V3InBa2O11 [No. 14] by r2SCAN → formation energy -2.8 eV per atom
Ga2AuCu5 [No. 139] by r2SCAN → absorption of a small sphere in water (400 to 700 nm) 24 μm²/μm³, absorption of a small sphere in water (700 to 1350 nm) 2.8 μm²/μm³